First-principles data

Crystal; Symmetry; Case; Method; DOS near E_F (about ±0.4 eV) [states/eV per atom]
YNiAl₃; Pnma; +1.5% uniaxial strain along [010]; rSCAN; 0.420